First-principles data

Formula, Space group, Method, Result
Li₅HCl₄, "I4/mmm, No. 139", HSE03, calculated smallest direct gap 5.644 eV
K₂CuAuC₄, "P4/mmm, No. 123", HSE06 hybrid DFT, calculated energy gap 2.79 eV